Computed values

AM05 predicts that MgLiCuSnSTe₃ [P1, #1] (remark: doubtful: it includes the strain energy of another functional's geometry) has a heat of formation of -0.5 eV/atom.
LDA+U gives Ba2PbMnO6 [P-3m1] (spins parallel) a maximum local spin moment of 3.028 μ_B.
HSE03 gives TiC [P-6m2, #187] a N(E) within ~0.2 eV of E_F of 0.129 states/eV per atom.
PET-MAD-S 1.6 (machine-learned potential) gives Y₄Ag₃Zn [P4/mmm, #123] an average volume per atom of 24 Å³/atom.
r2SCAN+rVV10 predicts that Ti2TaV3C4 [P-3m1] (at 4 GPa) has a theoretical E_g of 0.0 eV.
PBEsol predicts that ZrPd₈ [I4/mmm, #139] has an average volume per atom of 15 Å³/atom.
PBEsol predicts that L12 Ni₃Fe [Pm-3m, #221] has a bulk modulus of 223 GPa.
optPBE-vdW predicts that Pt₂BiSbAs₂ [P2₁, #4] has a N(E) within ~0.4 eV of E_F of 0.250 states/eV per atom.
HLE17 gives Al₃Ga₃N₅As [P3m1, #156] a N(E) within ~0.4 eV of E_F of 0.092 states/eV per atom.
HSE06 predicts that Cd₅HgS₃Te₃ [Cm, #8] (biaxially strained by +1.6% in the (001) plane, cell otherwise fixed) (remark: doubtful: two programs disagree under PBEsol) has an E_strain of 4.778 meV per atom.
PET-OMat-S (machine-learned potential) gives Ta2MnCuPt12 [I4/mmm] (-0.5% biaxial strain in the (001) plane) an average volume per atom of 15 Å³/atom.
PBEsol gives ordered InAs₀.₄Sb₀.₆ [R3m, #160] an average volume per atom of 32 Å³/atom.
LDA (VWN) predicts that SbNiF₆ [R-3, #148] has a magnetization M of 0.2 μ_B/atom.
LDA predicts that WIr₈ [I4/mmm, #139] (remark: doubtful: it includes the strain energy of another functional's geometry) has a heat of formation of -0.2 eV/atom.
r2SCAN predicts that Pd₅ZnBi [P4/mmm, #123] (biaxially strained by +3% in the (001) plane, cell otherwise fixed) has a reflectance R at λ = 589 nm of 63.95 %, a n(589 nm) of 2.475, an Im(ñ) at 589 nm of 3.923, a n(193 nm) of 1.122 and an Im(ñ) at 193 nm of 1.554.
r2SCAN gives ordered Al₀.₅Ga₀.₅N [P3m1, #156] (under uniaxial strain of +2.4% in the [11-20] direction) an average volume per atom of 11 Å³/atom.